{"formula": "Fe2B", "sg": "C2/m, No. 12", "xc": "r2SCAN", "average first-shell bond length around the Fe site [Å]": 2.429}